First-principles data

PBE0-D3(BJ) run on gaseous BiCl2I finished: Bi-Cl distance (centre to ligand) = 2.429 Å, Bi-I distance (centre to ligand) = 2.782 Å, intrinsic atomic orbital charge on the central Bi = 0.99 e, Bader charge on the central Bi = 1.39 e